NaZnP (F-43m) by HSE06 => calculated smallest direct gap 1.56 eV
CsCoTi2O6 (cesium cobalt titanium oxide) (C2/m, #12) by HSE06 => calculated smallest direct gap 4.18 eV
BaPbHf2O6 (barium lead hafnium oxide) (Fm-3m, #225) by HSE06 => calculated smallest direct gap 4.49 eV, volumetric mass density 9.24 g/cm³, decomposition energy ΔEd (compound minus competing phases) 39 meV/atom
Ca7Mg5Te4O24 (P2) by HSE06 => calculated smallest direct gap 5.07 eV, calculated E_gap with SO coupling 5.07 eV